DFT results

| Crystal | Space group | System | Method | Remark | Result |
|---|---|---|---|---|---|
| WF4 adsorbed on W(110) | - | - | detailed balance with unit sticking on rev-vdW-DF2 | this method missed its lab check on binding energies | base-10 logarithm of the desorption rate constant in s⁻¹ at 200 °C -27.9; base-10 logarithm of the desorption rate constant in s⁻¹ at 300 °C -20.0; base-10 logarithm of the desorption rate constant in s⁻¹ at 400 °C -14.5 |
| MoCl4* + SiH3* → MoCl3* + SiH3Cl* on tetragonal MoSi2(112) (Si termination) | - | - | r2SCAN+rVV10//rev-vdW-DF2 | this method puts whole depositions too far uphill | energy change of the surface reaction, each species adsorbed on its own -0.85 eV |
| amorphous HfO2 with 6.7 OH per nm² | - | reaction APTES → C9H22NO3Si* + H* (by N-H scission; APTES = (3-aminopropyl)triethoxysilane), 1.19 nm² cell | rev-vdW-DF2//r2SCAN+rVV10 | not checked against measurements; one patch of a glass that a learned potential made | ΔE, separated reactants → adsorbed products, annealed surface -0.87 eV |
| H* on Ru(0001) with 7.9 pre-adsorbed H* per nm² | - | 1.02 nm² cell | r2SCAN+rVV10//rev-vdW-DF2 | the same calculation in rev-vdW-DF2 missed its lab check on clean surfaces | reaction energy of formation from gaseous H2 -0.70 eV; change in E_ads with respect to the pristine surface (positive = less strongly bound) 0.03 eV |
| a-InZnO (In:Zn = 1:5) | - | O atom (bonded to 1 In and 3 Zn; 3.32 Å from the defect) at an O vacancy (charge 0; the missing O was bonded to 4 Zn; nearest metals Zn at 1.5 Å, Zn at 1.8 Å, Zn at 2.0 Å, Zn at 2.4 Å and Zn at 3.2 Å) | r²SCAN | such values missed their lab check; a learned potential made the glass | ¹⁷O quadrupolar coupling constant C_Q -2.23 MHz; asymmetry parameter of the nuclear quadrupole interaction 0.41 |
| elementary step MoCl2* → MoCl* + Cl* on N-covered Mo(110) with 7.1 preadsorbed N atoms per nm² | - | 1.12 nm² cell | RPBE//rev-vdW-DF2 | the layer rearranges into a higher form than its reference, and a lower one may exist; the saddle has no imaginary mode on a rigid slab | intrinsic activation energy of the surface step, from the adsorbed reactant 0.01 eV; reverse activation barrier from the separately adsorbed products 0.37 eV |
| single gas-phase pair of neutral B and Sn atoms | - | lowest electronic state found, relative to the separate atoms | scalar-relativistic LDA | not checked against measurements | two-body interaction energy at 0.9 Å separation 69.95 eV; two-body interaction energy at 1 Å separation 44.79 eV; two-body interaction energy at 1.1 Å separation 28.83 eV; two-body interaction energy at 1.2 Å separation 18.22 eV; two-body interaction energy at 1.3 Å separation 10.95 eV; two-body interaction energy at 1.4 Å separation 5.928 eV |
| aqueous conversion of [Ta(C4H5NO4)(OH)3] (octahedral, singlet, ligand bound by 1 amine N and 2 carboxyl O) to [Ta(C4H5NO4)(OH)3(H2O)] (pentagonal bipyramidal, singlet, ligand bound by 1 amine N and 2 carboxyl O) | - | balanced by liquid water; ligand, in any protonation state: iminodiacetate | ωB97M-V/SMD//B3LYP-D4 with 12 explicit outer waters and a learned potential's vibrations | not checked against measurements; unsure by about 10 kJ/mol | standard Gibbs energy difference (products − reactants) at 25 °C 9.0 kJ/mol |
| clean surface of Al2O3 in the amorphous phase | - | surface Al atom (bonded to 3 O, and to C of the adsorbate; 0.2 Å below the adsorbate-free surface's top heavy atom) beside reacted AlMe3 (split into C2H6Al (on Al and O) and CH3 (on Al)), coverage 0.90 per nm² | HSE06 ΔSCF on r2SCAN+rVV10 geometries | its lab check passed, but had no case like this; one small patch, and a learned potential made the glass; its calibration, in a metal, may not carry over; other products may be lower | Al 2p3/2 binding energy (referenced to the vacuum level of the adsorbate-free surface, calibrated to one measured line) 80.33 eV |
| am-In2O3 | - | In atom (bonded to 6 O; 2.81 Å from the defect) at an O vacancy (charge +2; the missing O was bonded to 4 In; nearest metals In at 1.9 Å, In at 2.3 Å, In at 2.6 Å, In at 2.8 Å and In at 3.0 Å) | r²SCAN | not checked against measurements; a learned potential made the glass; without the cell's charged background, about 0.2 eV higher per unit of positive charge; with the core hole its sign may differ | In 1s binding energy shift in the initial-state approximation, relative to the In mean in the pristine film 0.26 eV; initial-state In 1s core-level binding energy shift relative to the same atom in the defect-free structure -0.01 eV |
| α-BeO | - | Si_Be defect | r2SCAN with HSE06 band edges | - | ZPL (h⁺ capture at q = 0) 6.44 eV; relaxation energy E_rel (hole capture, initial charge 0) 2.12 eV; average vibrational quantum for hole capture by a center of charge 0 102 meV; lower bound to the Huang-Rhys S factor for hole capture at a centre in charge state 0 20.8; classical barrier height Eb for nonradiative h⁺ capture at q = 0 2.20 eV; emission FWHM at 300 K for hole capture in charge state 0 1.12 eV |
| (110)-oriented silicon with hydrogen surface termination outside the reaction site | - | band of the bend of SiH bonded to Ge and two Si (2 modes per cell) at the reacting site after the step SiH4(g) → SiH3* + H* (at two bonded surface atoms (bare Ge and bare Ge)), 1.3 nm² cell | rev-vdW-DF2 | the product may have lower forms | harmonic vibrational frequency (intensity-weighted average) 606 cm⁻¹ |
| zinc oxide ZnO | - | F_O-Va_Zn complex, charge 0, spin 1/2, about C1 symmetry, nucleus: Zn with 4 O at 1.93 to 2.01 Å, 2.01 Å from the atom with the most spin | r2SCAN on HSE06 geometries | - | eQV_zz/h (⁶⁷Zn) 10.2 MHz; atomic spin population (Voronoi partitioning) 0.014 electrons |
| Hf0.5Zr0.5O2:Mg (Pca2₁, 3.12% cation-site substitution, 1.56% of O sites vacant for charge balance) | - | (111) film at -1% biaxial strain, one quasi-random Zr16Hf15MgO63 cell, uniform polarization reversal with oxygen crossing the cation planes, through Pbcm | LDA | the same calculation in r2SCAN+rVV10 missed its lab check; real films switch at far lower fields | intrinsic coercive field from the maximum slope of the switching path, forward 16.0 MV/cm; intrinsic coercive field from the maximum slope of the switching path, backward 16.4 MV/cm |
| 4H-SiC | P63mc | Ta on Si's site, in its lowest form at each charge | HSE06 | not checked against measurements | relaxation volume for q = -1, EF at the VBM 9.2 Å3; trace of the relaxation volume tensor for q = -1, EF at the CBM 8.8 Å3; slope of defect formation energy vs. (001) biaxial tensile strain, charge state -1, Fermi level at VBM -301 meV/%; strain derivative of the defect formation energy under uniaxial tension along [100], charge state -1, Fermi level at the VBM -119 meV/% |
| chd adsorbed on Rh(111) | - | chd: 1,3-cyclohexadiene | rev-vdW-DF2 | - | minimum adsorbate–surface C–Rh distance 2.12 Å; maximum C-C bond length within the adsorbate 1.53 Å |
| tetragonal tungsten silicide WSi2 | #139 | Va_W defect | LAK + defect scattering theory | not checked against measurements; only the initial slope, as a whole at.% may add far less | isotropic average of the dilute-limit defect resistivity per at.% 65.4 μΩ cm per at.% |
| an O vacancy near the interface of SiO2 on Si0.75Ge0.25(001) strained to Si | - | 0.1 Å into the amorphous SiO2 from interface 1, total charge 0, reaction: Si-Si + H2O → Si-OH + H-Si | RPBE | one path at one site in one model; not checked against measurements | Ea,fwd 1.51 eV; backward barrier 2.38 eV; reaction energy -0.87 eV |
| hexagonal tantalum nitride TaN | #187 | free-standing wire, 0.73 nm across and running along [10-10],, 20 atoms per repeat, as Ta10N10 | RPBE on rescaled r2SCAN geometries | this method missed its lab check on elements' work functions; counted from a Fermi level inside its gap | work function Φ 3.90 eV |
| OH-terminated amorphous SiO2 (4.1 OH nm⁻²) | - | reaction O-H* + HfCp(NMe2)3 → O-Hf(C5H5)(NMe2)2* + HNMe2 (HfCp(NMe2)3 = (cyclopentadienyl)tris(dimethylamido)hafnium) at a full inhibitor layer of butyl(dimethylamino)dimethylsilane (bound by SiMe2(nBu)(NMe2) + H* → SiC6H15* + C2H7N; 2.1 per nm²), 1.45 nm² cell | r2SCAN+rVV10 | an unconfirmed saddle; one patch of a glass that a learned potential made; the slab has a lower form | Bader charge on the reacting O atom in the transition state -1.54 e; Bader charge on the reacting H atom in the transition state 0.57 e; Bader charge on the reacting Hf atom in the transition state 2.35 e; Bader charge on the reacting N atom in the transition state -1.23 e |
| Si dangling bond with three Si back-bonds in the near-interface region of Si(001) covered by Al2O3 | - | 0.9 Å into the Si from interface 1, the upper (001) face of Si against Al2O3, total charge 0, reaction: Si• + NH3 → Si-NH2 + H | LC-ωPBE | one path at one site in one model; the bonds that change differ from those named; the released atom ends up bonded, not free; not checked against measurements | Ea,fwd 1.85 eV |
| the aqueous cleavage of the Sn-O bond of Sn(OH)3-OIn(OH)2(H2O) (a cluster model of an oxide of In, Ga, Zn or Sn, such as IGZO or ITO) by oxalic acid | - | 3 further explicit waters, etchant at 1 mol/L, a path on which the metal first binds the new group | PBE0-D3(BJ)/SMD//B3LYP-D4 | this method missed its lab check; the change with temperature is unreliable; the metal has fewer neighbors than in many solids, so may react far more easily than its film; the metal may hold too few waters; ωB97M-V's barriers on metals are below measured ones; forms with a further bridge, which can be much lower, were left out | log10 of the pseudo-first-order Eyring rate constant per bond in s⁻¹ at 80 °C and 1 mol/L etchant 3.6 |
| Al/Co(0001) (single adatom) | - | - | transition-state theory on r2SCAN+rVV10 with RPBE's prefactor | this method missed its lab check on barriers | single-path hopping rate in the most favourable direction at 25 °C 5.6e+09 s⁻¹; single-path hopping rate in the most favourable direction at 100 °C 1.8e+10 s⁻¹; single-path hopping rate in the most favourable direction at 250 °C 7.1e+10 s⁻¹ |
| a-InGaZnO (In:Ga:Zn = 1:3:2) | - | Ga atom (bonded to 4 O; to 5 O without the defect; 3.23 Å from the defect) at an O vacancy (charge +2; the missing O was bonded to 1 In, 1 Ga and 1 Zn; nearest metals In at 2.4 Å, Zn at 2.4 Å, Ga at 3.2 Å, Ga at 3.3 Å and In at 3.4 Å) | r²SCAN | not checked against measurements; a learned potential made the glass; includes a lasting rearrangement of the glass; without the cell's charged background, about 0.2 eV higher per unit of positive charge; with the core hole its sign may differ | Ga 1s binding energy shift in the initial-state approximation, relative to the Ga mean in the pristine film 0.16 eV; initial-state Ga 1s core-level binding energy shift relative to the same atom in the defect-free structure 0.23 eV |